compound	space group	case	lab value	method	remark	result
SnSiGeO₆	No. 1	-	-	MACE-MPA-0 (machine-learned potential)	-	G_H 21.50 GPa; Hill-averaged Young's modulus 52.00 GPa; max. Γ phonon freq. (computed cell) 939.2 cm⁻¹; alloy formation enthalpy from the C2 parent compounds SnGe₂O₆ and SnSi₂O₆ 3.150 meV/atom; Hill-averaged Poisson ratio 0.209; polycrystalline longitudinal sound velocity 3.916 km/s
In2NP	R3m	-	-	HSE06	-	computed E_g 0.0 eV
TaGe₂	No. 153	-	-	PBEsol	-	a-axis length 4.942 Å; unit-cell edge length c 6.730 Å
ordered W₀.₅Mo₀.₅S₀.₅Te₁.₅	No. 164	bismuth-on-tellurium substitution (BiTe) (site 1 of 3), 1 in 18	-	B3LYP	-	computed HOMO-LUMO gap 0.000 eV
In₃Al₃P₃Sb₂As	No. 157	-	-	PBE	-	ρ 4.326 g/cm3; average nearest-neighbour interatomic distance 2.553 Å; a-axis length 7.275 Å; unit-cell edge length c 7.007 Å; mean As–neighbor distance (4 nearest neighbors) 2.567 Å; mean Sb–neighbor distance (4 nearest neighbors) 2.724 Å
Ru₅CuAl₆	No. 65	neutral missing aluminum atom (VAl) (next to 6 Al and 8 Ru), 24-atom cell	-	WC	-	electronic density of states near the Fermi level (within about 0.4 eV) 0.662 states/eV per atom
Sn2S3Te	P3m1	As substituting for S (site 2 of 3), 1 in 12	-	r2SCAN	doubtful: it includes the strain energy of another functional's geometry	substitution energy E_sub 1.5 eV
ZnTe	F-43m	-	a = 6.1 Å (cubic), density = 5.64 g/cm³ (zincblende)	PBEsol	-	a-axis length 6.066 Å; ρ 5.743 g/cm3; average nearest-neighbour interatomic distance 2.627 Å; mean Te–neighbor distance (4 nearest neighbors) 2.627 Å
InCu3O2	R-3m	Hg substituting for In, 1 in 4	-	PBEsol	-	a-axis length 5.698 Å; unit-cell edge length c 9.946 Å; ⟨d_NN⟩ (dopant site, 2-fold coordination) 2.805 Å
(11-20)-oriented ordered Mg₀.₂Cd₀.₈Se₀.₆Te₀.₄ surface	No. 160	4.4 Å film	-	PBEsol	-	average nearest-neighbour interatomic distance 2.592 Å; distance between the top and bottom atomic planes of the slab 3.024 Å; min. internuclear distance 2.503 Å
(001)-oriented FeSi-type CoGe surface	-	7.0 Å film	-	PBE	-	average nearest-neighbour interatomic distance 2.360 Å; distance between the top and bottom atomic planes of the slab 5.519 Å; min. internuclear distance 2.326 Å
Cu₂SnBi	No. 187	neutral bismuth on the tin site (BiSn), 32-atom cell, from the pure elements	-	PBE	doubtful: it includes the strain energy of another functional's geometry	defect formation enthalpy ΔH_f 0.3 eV